DFT results

[harmonic transition-state theory on r2SCAN+rVV10//rev-vdW-DF2] Mo(CH3)Cl3* + H* → MoCl3* + CH4* on Mo(110) (remark: the same calculation in rev-vdW-DF2 missed its lab check on barriers; probably too high; only an estimate, as no saddle converged; further bonds break past the saddle): common logarithm of the rate constant of the back reaction in s⁻¹ per site, at 300 °C and unit coverages = 11.1